formula	symmetry	case	theory	remark	result
α-quartz SiO₂	-	As-vacancy pair (AsSi–VSi)	r2SCAN	As_Si–v_Si(-5) can rearrange into a lower defect; the host may rearrange around As_Si–v_Si(-5); As_Si–v_Si(-5) may not be converged; v_Si(-4) may not be converged	pairing energy (positive if bound) for As_{Si} (q = -1) + V_{Si} (q = -4) → (As_{Si}–V_{Si}) (q = -5) -0.89 eV
(21̄0) Li₂CuW₂O₈ surface	P1̄, triclinic	terminated by O (out of CuO₄), with Li (out of LiO₂), 2 O (out of LiO₂), W, CuO₃ (out of CuO₄) and W beneath	r2SCAN	-	Δz of surface O (positive away from the slab center) -0.33 angstrom
scheelite-type KTcO₄	-	H in an interstitial position (Hᵢ)	r²SCAN with HSE06 band edges	-	number of unpaired electrons in the +1 charge state 0.00; number of unpaired electrons in the 0 charge state 1
BiInS₃	Pnma, orthorhombic	Bi on the In site (BiIn), in the growth that favours it most	r²SCAN+rVV10 with HSE06 band edges	further charges may be stable	defect formation energy of the +2 charge state for EF at the valence band edge -0.66 eV; defect formation energy of the +1 charge state for EF at the valence band edge -0.31 eV; defect formation energy of the 0 charge state for EF at the valence band edge 0.28 eV
C8H7BF3K	Pca21	-	r²SCAN+rVV10	-	interlayer spacing in the crystal 18.63 angstrom; minimum interlayer atom–atom distance 2.47 angstrom
SnTe	Pnma	Sn on Te's site	r²SCAN+rVV10 with HSE06 band edges	-	zero-phonon line for hole capture in charge state -1 0.25 eV; reorganisation energy λ for hole capture by a centre of charge -1 0.15 eV; ⟨ħω⟩ (h⁺ capture, initial q = -1) 9 meV; HR factor S, lower limit (h⁺ capture, charge state -1) 17.8; classical NMP hole-capture barrier (initial charge state -1) 0.01 eV
(010) CuHg₂AlTe₄ surface	Pmn2₁, orthorhombic	Hg₂Te₂-terminated, with CuAlTe₂ beneath, from the bulk band edges	HSE06	-	CBM depth below vacuum 4.20 eV
YScO₃	Ibca, orthorhombic	native Sc interstitial (Scᵢ)	HSE06	-	triple donor level (3+/2+) above Ev 4.17 eV; triple donor level (3+/2+) below Ec 1.46 eV; double donor level (2+/+) above Ev 4.62 eV; double donor level (2+/+) below Ec 1.01 eV; donor level (+/0) above Ev 4.84 eV; donor ionization energy (+/0) 0.79 eV
CdZnSe₂	R3m, rhombohedral	substitutional In on the Cd site (InCd), in the growth that favours it most	r²SCAN+rVV10 with HSE06 band edges	-	defect formation energy of the +1 charge state for EF at the valence band edge -1.20 eV; defect formation energy of the 0 charge state for EF at the valence band edge 0.51 eV
1T-VS2	P-3m1	dilute Sn solute	r²SCAN+rVV10	it replaces V; with a chemical potential of -3.08 eV for the replaced atom	impurity solution energy relative to its pure element -0.36 eV
(001) Ba₂YMoO₆ surface	P1̄, triclinic	O-terminated, with 2 Ba beneath, from the bulk band edges	r²SCAN+U	-	ionization energy 2.43 eV
HgCd4O5	I4/m	(100) surface, ending in HgO over CdO and, on the other side, ending in CdO over CdO and CdO	r2SCAN	-	mean specific surface energy 0.90 J/m2; mean tensile surface stress τ (in-plane average) 1.8 N/m